Simulation summary

With r2SCAN, we obtain for Li2Si2O5 (Ccc2) (temperature: 300, carriers: electrons, doping: 19) a longitudinal modulus, as AMSET was given it of 153 GPa.
With strained cells' stresses (r2SCAN+U), we obtain for Tl2TiO3 (Pnma) a longitudinal modulus, as AMSET was given it of 45 GPa.
Calculations on ZrSnTe4 (Cmc21) with strained cells' stresses (r2SCAN+rVV10) yield a longitudinal modulus, as AMSET was given it of 48 GPa.
Calculations on Ga2SiTe (I-42d) with strained cells' stresses (r2SCAN) yield a longitudinal modulus, as AMSET was given it of 105 GPa.
Calculations on the rubidium arsenide RbAs (P212121, #19) with strained cells' stresses (r2SCAN+rVV10) yield a longitudinal modulus, as AMSET was given it of 30 GPa.
With strained cells' stresses (r2SCAN+rVV10), we obtain for the mercury zinc selenide HgZn2Se3 (Imm2, #44) (temperature: 600, bands: hse06, carriers: electrons, doping: 19) a longitudinal modulus, as AMSET was given it of 93 GPa.
Calculations on SiSe (Pnma) with strained cells' stresses (r2SCAN+D4) yield a longitudinal modulus, as AMSET was given it of 48 GPa.
With strained cells' stresses (r2SCAN+rVV10), we obtain for K3Sb (P63/mmc) a longitudinal modulus, as AMSET was given it of 24 GPa.